r²SCAN+rVV10 predicts that the etch step (*Ge)Si(OH)3 + HF(g) + H2O(g) → *GeH + H2O(g) + SiF(OH)3(g) (HF breaking the last Si-Ge back bond, with H2O as the proton's relay) on Ge(111) surface with each topmost Ge atom bonded to one H atom (1.25 nm² cell) (remark: its k-points omit Γ, so the gap may be too wide) has a highest occupied level of the slab (before the step, relative to vacuum) of -4.57 eV, a lowest unoccupied level of the slab (before the step, relative to vacuum) of -3.09 eV, a highest occupied level of the slab (after the step, with any gaseous product gone, relative to vacuum) of -4.69 eV and a lowest unoccupied level of the slab (after the step, with any gaseous product gone, relative to vacuum) of -3.20 eV. r²SCAN+rVV10 predicts that the reaction O-B(OiPr)2* + H2O → O-B(OH)(OiPr)* + iPrOH (co-reactant's ligand exchange; following O-H* + B(OiPr)3 → O-B(OiPr)2* + iPrOH; the grafted B is bonded to one O of the surface) on α-cristobalite SiO2(101) with a single-silanol density of 4.9 nm⁻² (1.63 nm² cell) has a highest occupied level of the slab (after the step, with any gaseous product gone, relative to vacuum) of -7.53 eV, a lowest unoccupied level of the slab (after the step, with any gaseous product gone, relative to vacuum) of -1.60 eV and a change in the cell's outward dipole (after the step, with any gaseous product gone, from the surface before the step) of -0.31 e Å. r²SCAN+rVV10 gives a neutral Y atom on Al's site in clean AlN(0001)-2×2 with Al adatoms (1.00 nm² cell) (remark: includes a rearrangement of the surface; its k-points omit Γ, so the gap may be too wide) a highest occupied level of the slab (with Y in the top atomic layer (a threefold site), relative to vacuum) of -4.40 eV, a lowest unoccupied level of the slab (with Y in the top atomic layer (a threefold site), relative to vacuum) of -2.84 eV, a highest occupied level of the slab (with Y in the third atomic layer, relative to vacuum) of -4.37 eV and a lowest unoccupied level of the slab (with Y in the third atomic layer, relative to vacuum) of -3.03 eV. r²SCAN+rVV10 predicts that the etch step (*Si)2SiF2 + Cl2(g) → (*Si)SiClF2 + *SiCl (Cl2 breaking the Si-Si back bond; once the site has reacted with 1 F2) on F/Si(100)-(2×1) with F-Si-Si-F dimers (1.18 nm² cell) (remark: its k-points omit Γ, so the gap may be too wide) has a highest occupied level of the slab (before the step, relative to vacuum) of -6.76 eV and a lowest unoccupied level of the slab (before the step, relative to vacuum) of -5.31 eV. r²SCAN+rVV10 gives the etch step (*O)Si(OH)3 + H2O(g) → *OH + Si(OH)4(g) (H2O breaking the last Si-O back bond; once the site has reacted with 2 H2O) on a-Si2N2O (1.7 NH2 nm⁻², 3.4 OH nm⁻², 3.4 NH nm⁻²) (at the Si that starts bonded to O at 1.62, O at 1.63, O at 1.63 and O at 1.68 Å, whose 1.68 Å bond breaks, 1.18 nm² cell) (remark: one patch of a glass that a learned potential made; one site of one small amorphous model; the surface is metastable, as it has a lower form) a highest occupied level of the slab (before the step, relative to vacuum) of -5.47 eV, a lowest unoccupied level of the slab (before the step, relative to vacuum) of -1.11 eV, a change in the cell's outward dipole (at the transition state, from the surface before the step) of 0.06 e Å and a Hirshfeld charge of the reacting Si atom (at the transition state) of 0.54 e. r²SCAN+rVV10 gives the etch step (*N)SiF3 + H(g) → *NH + SiF3(g) (H• breaking the last Si-N back bond, from the N side; once the site has reacted with 2 HF) on β-Si3N4(0001) at surface densities of 6.0 F nm⁻² and 6.0 NH nm⁻² (1.50 nm² cell) (remark: one edge is a state of the slab's back) a highest occupied level of the slab (before the step, relative to vacuum) of -6.37 eV, a lowest unoccupied level of the slab (before the step, relative to vacuum) of -1.75 eV, a highest occupied level of the slab (after the step, with any gaseous product gone, relative to vacuum) of -6.07 eV and a lowest unoccupied level of the slab (after the step, with any gaseous product gone, relative to vacuum) of -1.46 eV. r²SCAN+rVV10 gives the reaction O-H* + SiH3(NiPr2) → O-SiH3* + HNiPr2 (first ligand exchange) on hydroxylated monoclinic HfO2(001), with 7.6 bridging OH per nm² (1.06 nm² cell) a highest occupied level of the slab (before the step, relative to vacuum) of -7.11 eV and a lowest unoccupied level of the slab (before the step, relative to vacuum) of -2.31 eV. r²SCAN+rVV10 predicts that the reaction H2O → OH* + H* (dissociative adsorption) on bare wurtzite ZnO(10-10) (1.34 nm² cell) has a highest occupied level of the slab (before the step, relative to vacuum) of -5.91 eV, a lowest unoccupied level of the slab (before the step, relative to vacuum) of -4.68 eV and a change in the cell's outward dipole (at the transition state, from the surface before the step) of 0.07 e Å. r²SCAN+rVV10 gives the reaction O-H* + O-W(NtBu)2(NMe2)* → (O)2W(NtBu)2* + HNMe2 (later ligand exchange; following O-H* + W(NtBu)2(NMe2)2 → O-W(NtBu)2(NMe2)* + HNMe2; the grafted W is bonded to one O and two OH of the surface) on hydroxylated α-Al2O3(0001) surface bearing 15.3 bridging OH per nm² (1.37 nm² cell) a highest occupied level of the slab (before the step, relative to vacuum) of -4.46 eV, a lowest unoccupied level of the slab (before the step, relative to vacuum) of -0.90 eV and a change in the cell's outward dipole (at the transition state, from the surface before the step) of 0.20 e Å. r²SCAN+rVV10 predicts that the etch step *NH + HBr(g) → Br (held as an anion, near the surface but with no covalent bond to it) + *NH-H (HBr splitting its H-Br bond) on AlN(10-10) facet whose top Al atoms each carry one OH and whose top N atoms each carry one H (0.93 nm² cell) (remark: the surface is metastable, as it has a lower form) has a highest occupied level of the slab (before the step, relative to vacuum) of -6.95 eV and a lowest unoccupied level of the slab (before the step, relative to vacuum) of -1.85 eV. r²SCAN+rVV10 predicts that the reaction O-Zr(NMe2)3* + H2O → O-Zr(NMe2)2(OH)* + HNMe2 (co-reactant's ligand exchange; following O-H* + Zr(NMe2)4 → O-Zr(NMe2)3* + HNMe2; the grafted Zr is bonded to two O and one OH of the surface) on hydroxylated monoclinic ZrO2(001), with 7.5 bridging OH per nm² (1.07 nm² cell) has a highest occupied level of the slab (before the step, relative to vacuum) of -4.79 eV, a lowest unoccupied level of the slab (before the step, relative to vacuum) of -2.24 eV and a change in the cell's outward dipole (at the transition state, from the surface before the step) of 0.23 e Å. r²SCAN+rVV10 predicts that the etch step (*Ge)(*Si)(*SiF)GeF + HF(g) → (*Si)(*SiF)GeF2 + *GeH (HF breaking the Ge-Ge back bond) on Si0.5Ge0.5(100)-(2×1), with one F on each dimer atom (at the Ge that starts bonded to F at 1.75, Si at 2.40, Si at 2.47 and Ge at 2.43 Å, whose 2.43 Å bond breaks, 1.22 nm² cell) (remark: its k-points omit Γ, so the gap may be too wide; one random arrangement of the alloy) has a highest occupied level of the slab (before the step, relative to vacuum) of -7.05 eV and a lowest unoccupied level of the slab (before the step, relative to vacuum) of -5.64 eV. r²SCAN+rVV10 gives the etch step SOCl2(g) → Cl (on 2 La) + SOCl (on 1 La and 1 O), with the surface's La-O formed (SOCl2 breaking its S-Cl bond) on adsorbate-free hexagonal La2O3(0001) (1.20 nm² cell) a highest occupied level of the slab (before the step, relative to vacuum) of -5.80 eV, a lowest unoccupied level of the slab (before the step, relative to vacuum) of -1.34 eV and a change in the cell's outward dipole (with the products adsorbed, from the surface before the step) of -0.64 e Å. r²SCAN+rVV10 predicts that the etch step (*Si)3CH + HF(g) → (*Si)3CF + H2(g) (HF replacing H) on 4H-SiC(000-1) slab whose top-layer C atoms are each capped with a single H (0.98 nm² cell) (remark: on the hexagonally stacked one of this polytype's two terraces) has a highest occupied level of the slab (after the step, with any gaseous product gone, relative to vacuum) of -4.50 eV, a lowest unoccupied level of the slab (after the step, with any gaseous product gone, relative to vacuum) of -1.63 eV and a change in the cell's outward dipole (after the step, with any gaseous product gone, from the surface before the step) of -0.23 e Å. r²SCAN+rVV10 gives the etch step HBr(g) → Br (on 1 Cu) + H (on 1 O), with the surface's Cu-Cu formed, and Cu-Cu parted (HBr splitting its H-Br bond, starting over Cu and O) on bare Cu2O(111) (1.24 nm² cell) (remark: the surface is metastable, as it has a lower form) a highest occupied level of the slab (before the step, relative to vacuum) of -5.20 eV, a lowest unoccupied level of the slab (before the step, relative to vacuum) of -4.31 eV and a change in the cell's outward dipole (with the products adsorbed, from the surface before the step) of -0.05 e Å. r²SCAN+rVV10 predicts that the etch step *Ga + *OH + HF(g) + NH3(g) → *Ga-F + H2O(g) + NH3(g) (HF turning OH into H2O, with NH3 as the proton's relay) on β-Ga2O3(010) hydroxylated to 5.8 terminal OH and 5.8 bridging OH per nm² (1.37 nm² cell) has a highest occupied level of the slab (before the step, relative to vacuum) of -6.92 eV, a lowest unoccupied level of the slab (before the step, relative to vacuum) of -3.52 eV, a highest occupied level of the slab (after the step, with any gaseous product gone, relative to vacuum) of -7.23 eV and a lowest unoccupied level of the slab (after the step, with any gaseous product gone, relative to vacuum) of -3.91 eV. r²SCAN+rVV10 predicts that the etch step (*C)3CH + CF3(g) → (*C)3C• + CHF3(g) (CF3• taking H) on H-covered diamond(111) at 1 monolayer (H : top C = 1:1) (0.88 nm² cell) (remark: its k-points omit Γ, so the gap may be too wide) has a highest occupied level of the slab (before the step, relative to vacuum) of -3.98 eV, a lowest unoccupied level of the slab (before the step, relative to vacuum) of -0.59 eV and a highest occupied level of the slab (after the step, with any gaseous product gone, relative to vacuum) of -4.11 eV.